Relaxed structures from a DFT study of Ca on Al's site next to Zr on Al's site in AlN (P63mc)

They can include metastable forms and reference structures, such as a clean host or a free molecule. Learned potentials proposed many of the starting structures, and made any amorphous part.

A periodic cell (Al148CaN150Zr, charge +1, net moment 1 μB), relaxed in r2SCAN:
300
Lattice="15.5355 0 0 -7.7677 13.4541 0 0 0 14.9367" pbc="T T T"
Al 3.114 1.799 0.001
Al 6.213 1.799 0
Al 9.294 1.888 0.006
Al 12.47 1.872 0.002
Al -1.532 4.505 0.007
Al 1.562 4.48 0
Al 4.661 4.477 0.001
Al 7.753 4.506 0.005
Al -0.008 7.14 0.008
Al 6.226 7.146 0
Al -3.111 7.175 -0.001
Al 1.508 9.754 0.018
Al -1.574 9.852 -0.001
Al -6.184 12.564 -0.001
Al -3.138 12.563 0.006
Al -0.125 12.562 0.02
N 0.03 1.827 1.898
N 3.118 1.797 1.9
N 6.217 1.793 1.9
N 9.302 1.825 1.903
N 12.435 1.8 1.91
N -1.546 4.49 1.908
N 1.561 4.482 1.899
N 4.663 4.475 1.9
N 7.764 4.484 1.904
N 10.876 4.488 1.901
N 3.094 7.136 1.898
N 6.227 7.134 1.901
N -3.106 7.176 1.901
N 0 7.169 1.907
N 9.32 7.176 1.902
N 4.655 9.678 1.852
N -4.661 9.868 1.901
N -1.556 9.864 1.902
N 1.552 9.858 1.911
N 7.758 9.872 1.9
N -6.17 12.567 1.9
N -3.107 12.56 1.903
N -0.036 12.558 1.905
N 6.376 12.657 1.851
N 2.975 12.627 2.056
Zr 4.679 11.652 2.405
Al 1.57 0.907 2.491
Al 4.664 0.899 2.493
Al 7.764 0.904 2.501
Al 10.847 0.967 2.534
Al 14.025 0.965 2.5
Al 0.012 3.605 2.497
Al 3.111 3.586 2.492
Al 6.215 3.586 2.493
Al 9.316 3.61 2.501
Al 12.432 3.605 2.499
Al -1.558 6.28 2.499
Al 1.545 6.26 2.498
Al 4.662 6.26 2.492
Al 7.779 6.265 2.499
Al 10.876 6.283 2.491
Al 3.074 8.899 2.505
Al 6.248 8.9 2.496
Al -3.112 8.965 2.492
Al -0.016 8.957 2.504
Al 9.325 8.967 2.489
Al 1.477 11.649 2.547
Al -4.644 11.658 2.499
Al -1.577 11.653 2.506
Al 7.845 11.667 2.495
N 1.555 0.898 4.391
N 4.662 0.896 4.391
N 7.771 0.894 4.401
N 10.873 0.922 4.428
N 13.984 0.9 4.398
N 0.002 3.591 4.395
N 3.108 3.587 4.391
N 6.215 3.587 4.391
N 9.32 3.594 4.399
N 12.43 3.592 4.397
N -1.556 6.28 4.394
N 1.552 6.276 4.395
N 4.66 6.277 4.392
N 7.769 6.279 4.396
N 10.874 6.281 4.389
N -3.11 8.969 4.39
N -0.003 8.966 4.399
N 3.104 8.967 4.401
N 6.213 8.965 4.393
N 9.318 8.971 4.388
N 1.528 11.648 4.434
N -4.66 11.659 4.395
N -1.56 11.658 4.401
N 7.771 11.663 4.392
N 4.669 11.655 4.489
Al 0.009 1.801 4.988
Al 3.11 1.795 4.982
Al 6.212 1.795 4.983
Al 9.314 1.807 5.005
Al 12.432 1.805 5.004
Al -1.551 4.488 4.985
Al 1.556 4.482 4.987
Al 4.661 4.481 4.983
Al 7.765 4.487 4.986
Al 10.875 4.491 4.984
Al -3.109 7.176 4.983
Al -0.003 7.17 4.986
Al 3.105 7.163 4.99
Al 6.215 7.166 4.988
Al 9.322 7.177 4.982
Al 4.662 9.833 5.029
Al -4.662 9.865 4.983
Al -1.56 9.863 4.987
Al 1.545 9.856 5.01
Al 7.77 9.865 4.987
Al -6.206 12.561 4.988
Al -3.112 12.56 4.988
Al -0.017 12.558 5.01
Al 3.077 12.575 5.004
Al 6.245 12.574 5.027
N 0.002 1.795 6.883
N 3.107 1.794 6.879
N 6.211 1.795 6.879
N 9.32 1.797 6.9
N 12.43 1.794 6.901
N -1.552 4.485 6.88
N 1.555 4.483 6.882
N 4.66 4.484 6.879
N 7.765 4.486 6.882
N 10.875 4.488 6.88
N -3.109 7.176 6.88
N 0 7.172 6.881
N 3.107 7.172 6.884
N 6.213 7.176 6.884
N 9.321 7.177 6.879
N -4.663 9.866 6.88
N -1.558 9.864 6.881
N 1.553 9.864 6.906
N 4.66 9.861 6.91
N 7.765 9.868 6.884
N -6.216 12.557 6.883
N -3.111 12.558 6.882
N -0.005 12.557 6.904
N 3.099 12.561 6.902
N 6.218 12.56 6.909
Al 1.556 0.899 7.472
Al 4.659 0.899 7.471
Al 7.76 0.903 7.473
Al 10.873 0.898 7.491
Al 13.989 0.903 7.485
Al 0.001 3.59 7.471
Al 3.108 3.587 7.471
Al 6.213 3.588 7.471
Al 9.321 3.597 7.472
Al 12.429 3.596 7.47
Al -1.556 6.278 7.469
Al 1.552 6.275 7.472
Al 4.661 6.274 7.472
Al 7.769 6.279 7.47
Al 10.874 6.281 7.471
Al -3.112 8.967 7.471
Al -0.009 8.963 7.471
Al 3.106 8.958 7.485
Al 6.22 8.965 7.485
Al 9.321 8.968 7.471
Al -4.662 11.658 7.47
Al -1.564 11.656 7.472
Al 1.552 11.661 7.493
Al 4.655 11.664 7.488
Al 7.774 11.658 7.485
N 1.556 0.898 9.368
N 4.66 0.898 9.368
N 7.759 0.903 9.364
N 10.875 0.891 9.401
N 13.99 0.897 9.375
N 0.001 3.589 9.368
N 3.108 3.587 9.369
N 6.213 3.588 9.368
N 9.321 3.597 9.365
N 12.428 3.597 9.363
N -1.557 6.279 9.366
N 1.553 6.276 9.368
N 4.661 6.275 9.368
N 7.768 6.28 9.366
N 10.873 6.281 9.369
N -3.112 8.967 9.369
N -0.011 8.962 9.364
N 3.111 8.96 9.376
N 6.216 8.968 9.379
N 9.32 8.969 9.368
N -4.664 11.658 9.366
N -1.564 11.654 9.366
N 1.557 11.662 9.406
N 4.653 11.664 9.399
N 7.768 11.659 9.379
Al 9.308 1.806 9.943
Al 12.441 1.808 9.942
Al 1.547 9.843 9.935
Al -0.022 12.566 9.935
Al 0.008 1.798 9.959
Al 3.108 1.795 9.958
Al 6.209 1.798 9.96
Al -1.551 4.487 9.955
Al 1.555 4.482 9.957
Al 4.661 4.482 9.958
Al 7.765 4.488 9.954
Al 10.875 4.489 9.958
Al -3.109 7.174 9.957
Al -0.003 7.168 9.954
Al 3.108 7.164 9.959
Al 6.215 7.169 9.956
Al 9.321 7.176 9.958
Al -4.663 9.865 9.957
Al -1.561 9.862 9.955
Al 4.662 9.861 9.967
Al 7.771 9.864 9.962
Al -6.211 12.56 9.956
Al -3.115 12.558 9.953
Al 3.11 12.558 10.008
Al 6.219 12.56 9.967
N 9.296 1.816 11.831
N 12.456 1.82 11.826
N 1.542 9.823 11.822
N -3.118 12.561 11.85
N -0.038 12.568 11.827
N 0.011 1.8 11.856
N 3.11 1.795 11.858
N 6.211 1.795 11.861
N -1.546 4.49 11.851
N 1.558 4.482 11.855
N 4.661 4.481 11.857
N 7.761 4.49 11.85
N 10.876 4.487 11.858
N -3.108 7.175 11.857
N -0.002 7.163 11.851
N 3.108 7.162 11.857
N 6.214 7.165 11.851
N 9.321 7.176 11.857
N -4.662 9.866 11.857
N -1.558 9.862 11.857
N 4.661 9.852 11.868
N 7.771 9.864 11.858
N -6.206 12.563 11.851
N 6.226 12.563 11.867
N 3.095 12.558 11.983
Al 1.474 11.609 12.343
Al 1.56 0.899 12.445
Al 4.659 0.897 12.444
Al 7.765 0.901 12.434
Al 13.99 0.914 12.433
Al 10.88 0.992 12.395
Al 0.004 3.593 12.443
Al 3.109 3.587 12.444
Al 6.214 3.59 12.444
Al 9.313 3.607 12.441
Al 12.438 3.606 12.446
Al -1.556 6.277 12.443
Al 1.551 6.27 12.442
Al 4.663 6.271 12.444
Al 7.769 6.278 12.443
Al 10.874 6.282 12.447
Al -0.016 8.947 12.436
Al 6.228 8.95 12.438
Al -3.114 8.966 12.446
Al 3.099 8.952 12.429
Al 9.324 8.966 12.449
Al -4.662 11.659 12.442
Al -1.579 11.656 12.432
Al 7.79 11.658 12.438
Al 4.715 11.629 12.491
N 10.888 1.252 14.246
N 1.189 11.435 14.221
N 1.564 0.901 14.348
N 4.665 0.897 14.348
N 7.786 0.887 14.349
N 13.992 0.923 14.334
N 0.009 3.597 14.345
N 3.111 3.586 14.345
N 6.216 3.586 14.347
N 9.297 3.652 14.339
N 12.458 3.652 14.346
N -1.557 6.283 14.344
N 1.551 6.27 14.345
N 4.663 6.269 14.348
N 7.772 6.278 14.342
N 10.874 6.289 14.347
N -0.043 8.915 14.341
N 6.253 8.913 14.332
N -3.118 8.964 14.346
N 3.09 8.952 14.334
N 9.326 8.966 14.349
N -1.618 11.645 14.334
N -4.657 11.656 14.341
N 7.835 11.655 14.332
N 4.858 11.547 14.386
Ca 2.944 12.613 14.724
Al 0.019 1.81 14.932
Al 10.877 4.502 14.932
Al 3.107 7.149 14.933
Al 9.321 7.176 14.935
Al 4.698 9.776 14.881
Al -4.663 9.865 14.935
Al 7.775 9.863 14.923
Al 6.309 12.577 14.879

A periodic cell (Al148CaN150Zr), relaxed in r2SCAN:
300
Lattice="15.5355 0 0 -7.7677 13.4541 0 0 0 14.9367" pbc="T T T"
Al 0.006 1.796 0.008
Al 3.106 1.8 0.007
Al 6.205 1.796 0.008
Al 9.282 1.866 0.021
Al 12.465 1.866 0.021
Al -1.535 4.506 0.015
Al 1.558 4.485 0.004
Al 4.653 4.485 0.004
Al 7.746 4.506 0.015
Al 10.873 4.498 0.005
Al -3.108 7.178 0.003
Al -0.007 7.156 0.011
Al 3.106 7.177 0
Al 6.218 7.156 0.011
Al 9.319 7.178 0.003
Al -4.662 9.868 0.001
Ca 3.106 12.523 0.017
Al -6.194 12.56 0.009
Al -3.13 12.56 0.009
N -0.003 1.793 1.907
N 3.106 1.797 1.905
N 6.214 1.793 1.907
N 9.318 1.801 1.917
N 12.429 1.801 1.917
N -1.551 4.488 1.912
N 1.554 4.484 1.903
N 4.658 4.484 1.903
N 7.762 4.488 1.912
N 10.873 4.484 1.908
N -3.108 7.175 1.903
N -0.001 7.17 1.909
N 3.106 7.177 1.902
N 6.213 7.17 1.909
N 9.319 7.175 1.903
N -4.662 9.868 1.902
N -1.556 9.866 1.901
N 1.548 9.868 1.908
N 4.664 9.868 1.907
N 7.768 9.866 1.901
N -6.21 12.56 1.908
N -3.114 12.56 1.908
N -0.004 12.556 1.91
N 6.215 12.556 1.91
N 3.106 12.56 2.236
Al 1.554 0.897 2.494
Al 4.658 0.897 2.494
Al 7.768 0.892 2.503
Al 13.979 0.892 2.503
Al 0.002 3.588 2.495
Al 3.106 3.589 2.493
Al 6.209 3.588 2.495
Al 9.317 3.594 2.506
Al 12.43 3.594 2.506
Al -1.555 6.282 2.497
Al 1.554 6.279 2.492
Al 4.657 6.279 2.492
Al 7.767 6.282 2.498
Al 10.873 6.282 2.492
Al -3.109 8.971 2.489
Al -0.003 8.968 2.492
Al 3.106 8.976 2.49
Al 6.215 8.968 2.492
Al 9.32 8.971 2.489
Al -4.662 11.659 2.496
Al -1.559 11.66 2.493
Al 7.771 11.66 2.493
Al 10.873 0.916 2.568
Al 1.536 11.651 2.565
Al 4.676 11.651 2.565
N 1.554 0.898 4.392
N 4.658 0.898 4.392
N 7.769 0.898 4.409
N 13.978 0.898 4.409
N 0.001 3.589 4.392
N 3.106 3.588 4.391
N 6.21 3.589 4.392
N 9.316 3.593 4.406
N 12.431 3.593 4.406
N -1.557 6.28 4.394
N 1.553 6.277 4.391
N 4.659 6.277 4.391
N 7.768 6.28 4.394
N 10.873 6.281 4.39
N -3.11 8.969 4.389
N -0.007 8.963 4.393
N 3.106 8.969 4.395
N 6.218 8.963 4.393
N 9.322 8.969 4.389
N -4.662 11.658 4.393
N -1.564 11.66 4.393
N 7.775 11.66 4.393
N 10.873 0.942 4.462
N 1.516 11.64 4.459
N 4.695 11.64 4.459
Al 3.106 12.559 4.935
Al 0.003 1.797 4.978
Al 3.106 1.796 4.979
Al 6.208 1.797 4.978
Al 9.314 1.805 5.015
Al 12.433 1.805 5.015
Al -1.549 4.49 4.98
Al 1.554 4.486 4.981
Al 4.657 4.486 4.981
Al 7.76 4.49 4.98
Al 10.873 4.492 4.981
Al -3.109 7.178 4.979
Al -0.002 7.173 4.978
Al 3.106 7.174 4.977
Al 6.213 7.173 4.978
Al 9.321 7.178 4.979
Al -4.662 9.865 4.979
Al -1.558 9.865 4.978
Al 1.545 9.85 4.998
Al 4.666 9.85 4.998
Al 7.769 9.865 4.978
Al -6.211 12.557 4.979
Al -3.113 12.557 4.979
Al -0.019 12.555 5
Al 6.23 12.555 5
N 0.008 1.799 6.875
N 3.106 1.796 6.877
N 6.204 1.799 6.875
N 9.317 1.798 6.924
N 12.43 1.798 6.924
N -1.548 4.489 6.877
N 1.554 4.485 6.879
N 4.657 4.485 6.879
N 7.76 4.489 6.877
N 10.873 4.493 6.877
N -3.109 7.177 6.879
N -0.001 7.172 6.875
N 3.106 7.169 6.875
N 6.212 7.172 6.875
N 9.321 7.177 6.879
N -4.662 9.866 6.879
N -1.559 9.864 6.876
N 1.55 9.852 6.891
N 4.661 9.852 6.891
N 7.77 9.864 6.876
N -6.212 12.558 6.878
N -3.112 12.558 6.878
N -0.015 12.558 6.893
N 3.106 12.562 6.886
N 6.227 12.558 6.893
Al 1.548 11.654 7.448
Al 4.664 11.654 7.448
Al 1.557 0.897 7.465
Al 4.654 0.897 7.465
Al 7.745 0.895 7.46
Al 10.873 0.888 7.489
Al 14.001 0.895 7.46
Al 0.003 3.59 7.467
Al 3.106 3.588 7.468
Al 6.208 3.59 7.467
Al 9.317 3.608 7.461
Al 12.43 3.608 7.461
Al -1.554 6.283 7.465
Al 1.553 6.278 7.466
Al 4.659 6.278 7.466
Al 7.765 6.283 7.465
Al 10.873 6.286 7.47
Al -3.11 8.97 7.469
Al -0.009 8.963 7.465
Al 3.106 8.958 7.467
Al 6.22 8.963 7.465
Al 9.321 8.97 7.469
Al -4.662 11.659 7.467
Al -1.566 11.655 7.469
Al 7.777 11.655 7.469
N 7.737 0.895 9.348
N 14.01 0.895 9.348
N 1.56 0.895 9.362
N 4.652 0.895 9.362
N 0.001 3.59 9.367
N 3.106 3.588 9.368
N 6.21 3.59 9.367
N 9.315 3.618 9.353
N 12.432 3.618 9.353
N -1.555 6.286 9.362
N 1.552 6.277 9.365
N 4.66 6.277 9.365
N 7.767 6.286 9.362
N 10.873 6.285 9.371
N -3.111 8.969 9.369
N -0.015 8.961 9.357
N 3.106 8.957 9.357
N 6.227 8.961 9.357
N 9.323 8.969 9.369
N 1.538 11.645 9.354
N 4.674 11.645 9.354
N -4.662 11.658 9.365
N -1.567 11.653 9.364
N 7.778 11.653 9.364
N 10.873 0.894 9.47
Al 9.255 1.832 9.888
Al 12.492 1.832 9.888
Al 1.544 9.84 9.936
Al 4.667 9.84 9.936
Al 3.106 12.483 9.931
Al -0.016 12.555 9.934
Al 6.228 12.555 9.934
Al 0.02 1.797 9.956
Al 3.106 1.795 9.957
Al 6.192 1.797 9.956
Al -1.542 4.501 9.954
Al 1.556 4.487 9.958
Al 4.656 4.487 9.958
Al 7.754 4.501 9.954
Al 10.873 4.495 9.954
Al -3.107 7.179 9.958
Al -0.001 7.174 9.955
Al 3.106 7.17 9.959
Al 6.213 7.174 9.955
Al 9.318 7.179 9.958
Al -4.662 9.867 9.958
Al -1.558 9.863 9.959
Al 7.77 9.863 9.959
Al -6.21 12.556 9.956
Al -3.114 12.556 9.956
N 9.145 1.9 11.782
N 12.602 1.9 11.782
N 1.535 9.803 11.819
N 4.676 9.803 11.819
N -0.022 12.571 11.825
N 6.233 12.571 11.825
N 0.043 1.804 11.855
N 3.106 1.798 11.856
N 6.169 1.804 11.855
N -1.524 4.519 11.851
N 1.559 4.488 11.857
N 4.652 4.488 11.857
N 7.736 4.519 11.851
N 10.873 4.479 11.862
N -3.108 7.176 11.859
N 0 7.167 11.851
N 3.106 7.163 11.857
N 6.211 7.167 11.851
N 9.319 7.176 11.859
N -4.662 9.867 11.858
N -1.557 9.865 11.86
N 7.768 9.865 11.86
N 3.106 12.374 11.858
N -6.208 12.56 11.854
N -3.116 12.56 11.854
Zr 10.873 0.94 12.303
Al 7.69 0.897 12.446
Al 14.057 0.897 12.446
Al 0.013 3.597 12.449
Al 3.106 3.59 12.448
Al 6.198 3.597 12.449
Al 1.553 6.278 12.449
Al 4.658 6.278 12.449
Al 3.106 8.958 12.439
Al 1.468 11.567 12.431
Al 4.743 11.567 12.431
Al -4.662 11.659 12.45
Al 1.572 0.895 12.452
Al 4.639 0.895 12.452
Al 9.273 3.659 12.458
Al 12.474 3.659 12.458
Al -1.546 6.296 12.453
Al 7.757 6.296 12.453
Al 10.873 6.289 12.452
Al -0.012 8.948 12.453
Al 6.224 8.948 12.453
Al -3.111 8.971 12.451
Al 9.323 8.971 12.451
Al -1.569 11.659 12.451
Al 7.781 11.659 12.451
N 7.764 0.897 14.347
N 13.982 0.897 14.347
N 10.873 1.195 14.287
N 3.106 3.587 14.348
N 10.873 6.286 14.349
N -0.038 8.915 14.349
N 6.249 8.915 14.349
N -3.116 8.966 14.348
N 3.106 8.972 14.346
N 9.328 8.966 14.348
N 1.297 11.511 14.251
N 4.915 11.511 14.251
N -4.662 11.659 14.348
N -1.617 11.659 14.347
N 7.828 11.659 14.347
N 1.558 0.9 14.353
N 4.653 0.9 14.353
N 0.003 3.589 14.351
N 6.208 3.589 14.351
N 9.29 3.644 14.35
N 12.457 3.644 14.35
N -1.556 6.281 14.351
N 1.553 6.274 14.35
N 4.659 6.274 14.35
N 7.768 6.281 14.351
Al 1.503 9.825 14.932
Al 4.709 9.825 14.932
Al -1.562 9.862 14.933
Al 7.774 9.862 14.933
Al -0.057 12.528 14.934
Al 6.268 12.528 14.934

A periodic cell (Al148CaN150Zr, charge -1, net moment 1 μB), relaxed in r2SCAN:
300
Lattice="15.5355 0 0 -7.7677 13.4541 0 0 0 14.9367" pbc="T T T"
Al 0.01 1.802 0.003
Al 3.109 1.796 0.005
Al 6.212 1.795 0.01
Al 9.3 1.874 0.015
Al 12.483 1.875 0.016
Al -1.536 4.505 0.008
Al 1.558 4.482 0.004
Al 4.66 4.481 0.005
Al 7.757 4.504 0.008
Al 10.877 4.5 0.001
Al -0.01 7.15 0.008
Al -3.109 7.176 0
Al 3.105 7.162 0.003
Al 6.225 7.158 0.006
Al 9.32 7.177 0
Al 1.511 9.778 0.016
Al -4.663 9.866 0
Al -1.566 9.856 0.001
Al -0.08 12.534 0.015
Al -6.193 12.556 0.006
Al -3.129 12.556 0.008
N 4.655 9.568 1.799
N 6.47 12.71 1.799
N 2.766 12.754 1.839
N 0.034 1.849 1.9
N 3.112 1.799 1.902
N 6.203 1.8 1.906
N 12.434 1.807 1.917
N 9.27 1.88 1.906
N -1.551 4.495 1.91
N 1.555 4.484 1.902
N 4.658 4.477 1.902
N 7.758 4.496 1.906
N 10.876 4.497 1.906
N 3.076 7.118 1.9
N 6.239 7.122 1.903
N -3.108 7.176 1.902
N -0.008 7.167 1.91
N 9.323 7.176 1.903
N -4.661 9.863 1.903
N -1.564 9.859 1.906
N 1.544 9.854 1.917
N 7.763 9.868 1.896
N -6.156 12.561 1.903
N -3.122 12.559 1.906
N -0.1 12.558 1.906
Ca 4.621 11.683 2.4
Al 1.558 0.901 2.485
Al 4.657 0.897 2.492
Al 7.761 0.9 2.486
Al 14.03 0.933 2.485
Al 10.809 0.969 2.496
Al 0.008 3.608 2.499
Al 3.106 3.588 2.491
Al 6.212 3.59 2.492
Al 9.307 3.63 2.506
Al 12.43 3.599 2.502
Al -1.56 6.282 2.5
Al 1.539 6.261 2.499
Al 4.659 6.273 2.485
Al 7.777 6.272 2.501
Al 10.876 6.286 2.493
Al 3.1 8.909 2.485
Al 6.216 8.918 2.48
Al -3.114 8.964 2.493
Al -0.009 8.962 2.502
Al 9.314 8.973 2.487
Al -4.651 11.655 2.501
Al -1.597 11.651 2.506
Al 1.458 11.681 2.496
Al 7.813 11.684 2.48
N 1.554 0.899 4.39
N 4.658 0.897 4.394
N 7.765 0.898 4.395
N 10.865 0.915 4.404
N 13.985 0.903 4.398
N -0.001 3.595 4.4
N 3.105 3.589 4.393
N 6.213 3.59 4.394
N 9.317 3.602 4.405
N 12.427 3.595 4.401
N -1.559 6.281 4.398
N 1.546 6.275 4.4
N 4.658 6.277 4.39
N 7.77 6.279 4.4
N 10.874 6.283 4.394
N -3.112 8.967 4.394
N -0.007 8.967 4.401
N 3.103 8.963 4.398
N 6.211 8.965 4.393
N 9.318 8.971 4.39
N -4.66 11.657 4.4
N -1.568 11.656 4.405
N 1.533 11.659 4.404
N 7.769 11.664 4.393
N 4.652 11.665 4.657
Al 0 1.797 4.981
Al 3.105 1.795 4.979
Al 6.211 1.795 4.978
Al 9.315 1.802 4.989
Al 12.427 1.792 4.982
Al -1.555 4.487 4.985
Al 1.553 4.484 4.986
Al 4.659 4.485 4.979
Al 7.762 4.489 4.988
Al 10.874 4.491 4.986
Al -3.111 7.177 4.985
Al -0.003 7.175 4.985
Al 3.104 7.173 4.981
Al 6.212 7.176 4.979
Al 9.32 7.18 4.981
Al -4.666 9.865 4.981
Al -1.56 9.864 4.986
Al 1.554 9.868 4.982
Al 4.657 9.861 5.023
Al 7.759 9.871 4.973
Al -6.217 12.558 4.979
Al -3.114 12.559 4.988
Al -0.011 12.557 4.989
Al 3.088 12.568 5.021
Al 6.216 12.562 5.023
N 0.005 1.802 6.881
N 3.108 1.796 6.879
N 6.21 1.796 6.878
N 9.316 1.802 6.891
N 12.425 1.795 6.89
N -1.554 4.487 6.883
N 1.555 4.484 6.884
N 4.659 4.483 6.879
N 7.763 4.485 6.885
N 10.874 4.49 6.883
N -3.109 7.176 6.883
N -0.003 7.174 6.883
N 3.102 7.167 6.881
N 6.215 7.168 6.88
N 9.322 7.176 6.88
N 4.659 9.832 6.925
N -4.661 9.865 6.88
N -1.559 9.864 6.883
N 1.551 9.868 6.89
N 7.768 9.866 6.879
N -6.208 12.56 6.88
N -3.11 12.56 6.885
N -0.01 12.557 6.891
N 3.071 12.577 6.925
N 6.242 12.575 6.925
Al 4.656 11.663 7.419
Al 1.554 0.899 7.466
Al 4.66 0.899 7.47
Al 7.762 0.9 7.468
Al 10.868 0.902 7.492
Al 13.988 0.908 7.477
Al 0.001 3.59 7.469
Al 3.107 3.587 7.47
Al 6.211 3.587 7.47
Al 9.319 3.594 7.469
Al 12.427 3.591 7.467
Al -1.556 6.279 7.471
Al 1.551 6.276 7.469
Al 4.659 6.276 7.466
Al 7.768 6.278 7.467
Al 10.874 6.281 7.472
Al -3.11 8.969 7.472
Al -0.004 8.969 7.467
Al 3.101 8.958 7.477
Al 6.219 8.96 7.475
Al 9.32 8.97 7.466
Al -4.661 11.66 7.467
Al -1.561 11.658 7.469
Al 1.545 11.663 7.492
Al 7.778 11.66 7.475
N 1.558 0.899 9.364
N 4.662 0.898 9.37
N 7.762 0.9 9.363
N 10.873 0.896 9.399
N 13.988 0.909 9.37
N 0.001 3.591 9.366
N 3.108 3.587 9.369
N 6.213 3.586 9.37
N 9.321 3.594 9.365
N 12.428 3.596 9.363
N -1.556 6.28 9.368
N 1.551 6.275 9.366
N 4.66 6.273 9.364
N 7.771 6.277 9.364
N 10.875 6.28 9.37
N -3.108 8.968 9.37
N -0.008 8.965 9.363
N 3.099 8.958 9.37
N 6.225 8.96 9.368
N 9.327 8.966 9.363
N -4.658 11.658 9.364
N -1.559 11.656 9.365
N 1.553 11.661 9.399
N 4.66 11.66 9.359
N 7.781 11.655 9.368
Al 4.662 9.859 9.931
Al 6.221 12.559 9.931
Al 0.006 1.798 9.956
Al 3.108 1.794 9.96
Al 6.214 1.794 9.966
Al 9.31 1.801 9.952
Al 12.435 1.805 9.951
Al -1.553 4.486 9.956
Al 1.554 4.484 9.958
Al 4.661 4.483 9.96
Al 7.766 4.486 9.956
Al 10.875 4.487 9.959
Al -3.108 7.175 9.96
Al -0.001 7.173 9.956
Al 3.106 7.167 9.956
Al 6.215 7.168 9.952
Al 9.321 7.175 9.957
Al -4.661 9.866 9.957
Al -1.555 9.864 9.959
Al 1.547 9.855 9.951
Al 7.774 9.862 9.951
Al 3.12 12.549 9.987
Al -6.207 12.56 9.952
Al -3.109 12.557 9.956
Al -0.012 12.562 9.952
N 9.298 1.816 11.838
N 12.438 1.814 11.834
N 6.216 7.157 11.843
N 1.541 9.847 11.834
N 4.667 9.835 11.828
N 7.777 9.86 11.841
N -6.198 12.564 11.843
N -0.031 12.566 11.838
N 6.244 12.566 11.828
N 0.012 1.801 11.851
N 3.111 1.795 11.858
N 6.218 1.791 11.866
N -1.548 4.489 11.851
N 1.557 4.482 11.855
N 4.662 4.48 11.858
N 7.762 4.488 11.851
N 10.876 4.488 11.858
N -3.107 7.175 11.858
N -0.001 7.168 11.851
N 3.106 7.161 11.851
N 9.322 7.174 11.855
N -4.66 9.866 11.855
N -1.556 9.863 11.858
N 3.133 12.542 11.944
N -3.113 12.56 11.851
Al 1.557 0.897 12.447
Al 4.663 0.895 12.45
Al 13.984 0.907 12.424
Al 10.86 0.962 12.419
Al 0.003 3.59 12.446
Al 3.108 3.587 12.448
Al 6.216 3.586 12.45
Al 9.315 3.603 12.447
Al -1.553 6.278 12.448
Al 1.552 6.274 12.446
Al 4.662 6.275 12.447
Al 7.768 6.277 12.446
Al 6.229 8.949 12.425
Al 3.099 8.962 12.424
Al 9.324 8.968 12.448
Al 1.49 11.64 12.419
Al 4.74 11.614 12.423
Al -4.659 11.66 12.446
Al -1.57 11.657 12.447
Al 7.792 11.656 12.425
Al 7.779 0.89 12.46
Al 12.435 3.599 12.451
Al 10.874 6.281 12.45
Al -3.11 8.968 12.45
Al -0.007 8.957 12.451
N 1.56 0.898 14.348
N 13.989 0.925 14.313
N 10.908 1.185 14.292
N 0.006 3.596 14.344
N 3.109 3.586 14.348
N 9.302 3.644 14.34
N 12.455 3.65 14.349
N -1.558 6.281 14.346
N 1.549 6.269 14.344
N 4.662 6.272 14.348
N 7.773 6.278 14.34
N 10.874 6.289 14.347
N -0.04 8.915 14.349
N 3.086 8.948 14.313
N 6.262 8.916 14.306
N -3.116 8.964 14.347
N 9.33 8.964 14.346
N 1.321 11.487 14.292
N 4.859 11.545 14.307
N -1.613 11.648 14.34
N 7.838 11.645 14.306
N -4.658 11.655 14.34
N 4.661 0.896 14.351
N 7.778 0.89 14.365
N 6.215 3.587 14.351
Zr 3.026 12.603 14.702
Al 4.7 9.764 14.91
Al 7.771 9.864 14.923
Al 6.322 12.574 14.91
